Calculated properties

[PBEsol] Sc4SiGe3 [P-1], P-1 order with 50% unlike pairs: density of states within about 0.4 eV of the Fermi energy = 0.515 states/eV per atom, ΔE relative to the Cm configuration = -0.445 meV atom⁻¹
[PBEsol] Ba3Ag3Cd2GaGe6 [F222, orthorhombic]: density of states within about 0.4 eV of the Fermi energy = 0.274 states/eV per atom
[HISS] Pd2Ni2SnGe [C2/m, monoclinic]: density of states within about 0.4 eV of the Fermi energy = 0.170 states/eV per atom
[PBEsol] Y4CuO7 [C2/m, monoclinic]: density of states within about 0.4 eV of the Fermi energy = 0.065 states/eV per atom, modulus of rigidity (Hill average) = 56.60 GPa, modulus of elasticity (Hill average) = 149.9 GPa, Poisson's ratio νH in the Hill approximation = 0.324, longitudinal wave velocity of the polycrystalline aggregate = 6.118 km s⁻¹, S-wave velocity of the polycrystalline material = 3.119 km s⁻¹
[optPBE-vdW] BaPdRhGe2 [F222, orthorhombic]: density of states within about 0.4 eV of the Fermi energy = 0.565 states/eV per atom
[LDA] SrCd6ZnAg3 [Amm2]: density of states within about 0.4 eV of the Fermi energy = 0.400 states/eV per atom
[PBEsol] Co5NiSe8 [F-43m, cubic], in the unit cell of Co5NiS8: density of states within about 0.4 eV of the Fermi energy = 0.405 states/eV per atom
[GFN1-xTB (tight binding)] Ge2Si3C2 [R3m, rhombohedral], under 3 GPa: density of states within about 0.4 eV of the Fermi energy = 0.140 states/eV per atom
[SCAN+rVV10] Sn7SiC4 [P3m1]: density of states within about 0.4 eV of the Fermi energy = 0.282 states/eV per atom
[r²SCAN] La3Pt7Pd2 [R-3m]: density of states within about 0.4 eV of the Fermi energy = 0.600 states/eV per atom
[HISS] ReWCr10 [P-1, triclinic]: density of states within about 0.4 eV of the Fermi energy = 0.423 states/eV per atom
[rMS-RPBEl] La4Ge2SSe [Imma, orthorhombic], Imma ordering, 62% unlike pairs (remark: doubtful): density of states within about 0.4 eV of the Fermi energy = 0.354 states/eV per atom
[LDA] CrPt5P [P4/mmm, tetragonal], opposite spins on successive (100) layers: density of states within about 0.4 eV of the Fermi energy = 0.871 states/eV per atom, largest local magnetic moment (spin contribution) = 2.759 μB
[r²SCAN] Nb8Co4SnSb3 [Cm, monoclinic], -2.4% (100) biaxial strain: density of states within about 0.4 eV of the Fermi energy = 0.826 states/eV per atom, E_strain = 18.93 meV atom⁻¹, mean in-plane normal stress in the tension-positive convention = -3.367 GPa
[PBEsol] HfTiZr2O2 [Pm], Pm order with 62% unlike pairs: density of states within about 0.4 eV of the Fermi energy = 0.408 states/eV per atom, energy per atom referenced to the Pm-ordered phase with 46% unlike pairs = 4.365 meV atom⁻¹
[r²SCAN+rVV10] ZrSnPtSe3Te3 [Cm], +2.4% biaxial strain in the (100) plane: density of states within about 0.4 eV of the Fermi energy = 0.207 states/eV per atom
[HSE06] Sb3Te4 [P63/m, hexagonal], in the unit cell of Sb3Se4: density of states within about 0.4 eV of the Fermi energy = 0.393 states/eV per atom
[rev-vdW-DF2] Ti3VC2P2 [P-3m1]: density of states within about 0.4 eV of the Fermi energy = 0.453 states/eV per atom
[r²SCAN] Sc2RuAu [P42/mmc, tetragonal]: density of states within about 0.4 eV of the Fermi energy = 0.457 states/eV per atom
[HSE06] Pd3Ni3GeSi5 [P4mm, tetragonal], ε = -3.6% along [110], all other strain components zero: density of states within about 0.4 eV of the Fermi energy = 0.224 states/eV per atom, E_strain = 17.65 meV atom⁻¹, uniaxial stress (tension positive) = -12.59 GPa
[r²SCAN] InCdBi [Pnma] (remark: doubtful): density of states within about 0.4 eV of the Fermi energy = 0.411 states/eV per atom
[LDA] InSb [Cmcm], +1% biaxial strain in the (010) plane, other dimensions held: density of states within about 0.4 eV of the Fermi energy = 0.424 states/eV per atom
[mBEEF] Ba3Bi2C7 [I4/mmm, tetragonal]: density of states within about 0.4 eV of the Fermi energy = 0.846 states/eV per atom
[HISS] LaY2O4 [Cmcm, orthorhombic], +1.5% (001) biaxial strain (remark: doubtful: the average over energy may be far from the value at the Fermi level itself, and can even change the other way): density of states within about 0.4 eV of the Fermi energy = 0.140 states/eV per atom
[PBEsol] Au6In5 [C2/m], -4.5% uniaxial strain along [100]: density of states within about 0.4 eV of the Fermi energy = 0.329 states/eV per atom, E_strain = 9.771 meV atom⁻¹, uniaxial stress (tension positive) = -3.520 GPa
[HSE06] CuGa4MnSe8 [R3m], +3% biaxial strain in the (0001) plane: density of states within about 0.4 eV of the Fermi energy = 0.143 states/eV per atom, spin polarization near EF = 90.12 %, largest local magnetic moment (spin contribution) = 4.339 μB, E_strain = 15.79 meV atom⁻¹, mean in-plane normal stress in the tension-positive convention = 3.755 GPa
[LDA] Ta3SnO8 [P2]: density of states within about 0.4 eV of the Fermi energy = 0.377 states/eV per atom
[PBEsol] LiBi3O8 [C2/m]: density of states within about 0.4 eV of the Fermi energy = 0.142 states/eV per atom
[LAK] Ti6C5Se [C2/m, monoclinic]: density of states within about 0.4 eV of the Fermi energy = 0.291 states/eV per atom
[r²SCAN] CeY3Rh4P4 [C2, monoclinic], +1% (001) biaxial strain (remark: doubtful: the average over energy may be far from the value at the Fermi level itself, and can even change the other way): density of states within about 0.4 eV of the Fermi energy = 0.862 states/eV per atom
[PBEsol] SnPtTe4 [Imma] (remark: doubtful): density of states within about 0.4 eV of the Fermi energy = 0.466 states/eV per atom
[r²SCAN+SOC] Sc5HfN5 [C2/m, monoclinic], under 3 GPa: density of states within about 0.4 eV of the Fermi energy = 0.274 states/eV per atom